Ga4AlSb5 [I-4] by r2SCAN → calculated maximum bandgap in the neighbourhood of the Fermi energy 0.729 eV, calculated HOMO-LUMO gap 0.729 eV [experiment: Al0.2Ga0.8Sb (alloy, F-43m): band gap 0.94 eV (300 K, cast ingot, p-type 8.6e17 to 2.8e18 cm-3, optical)]
NaInGe2O6 [C2/c], V(O)^{0} (3-fold site), 40-atom simulation cell by HISS → calculated maximum bandgap in the neighbourhood of the Fermi energy 4.168 eV, calculated HOMO-LUMO gap 4.168 eV
Cd4S3Se [R3m], Al substituting for Cd (site 1 of 8), 1 in 24 by rev-vdW-DF2 (remark: doubtful: the cell, or its vacuum, may be too small for this result) → calculated maximum bandgap in the neighbourhood of the Fermi energy 0.311 eV
In4AlAsSb4 [P1], Ga(In) (site 4 of 4), 1 in every 12 substituted by HSE06 → calculated maximum bandgap in the neighbourhood of the Fermi energy 0.533 eV, calculated HOMO-LUMO gap 0.533 eV
SnGe7Se3Te5 [Pm] by HSE06 → calculated maximum bandgap in the neighbourhood of the Fermi energy 0.412 eV, calculated HOMO-LUMO gap 0.412 eV
NiV2O6 (nickel vanadium oxide) [Amm2], N(O) (2-fold site), x_N = 4.17% by r2SCAN+rVV10 → calculated maximum bandgap in the neighbourhood of the Fermi energy 0.516 eV, calculated HOMO-LUMO gap 0.206 eV
ScCu4Ga3O8 (scandium copper gallium oxide) [P2/m], Cu(i)^{0}, 32-atom simulation cell by r2SCAN → calculated maximum bandgap in the neighbourhood of the Fermi energy 0.989 eV, calculated HOMO-LUMO gap 0.000 eV
CdRh2O4 [Fd-3m], neutral Rh vacancy, 28-atom cell by vdW-DF-cx (remark: doubtful: the moment doesn't fit the electron count, so bands are partly filled on this k-mesh) → calculated maximum bandgap in the neighbourhood of the Fermi energy 0.270 eV, calculated HOMO-LUMO gap 0.000 eV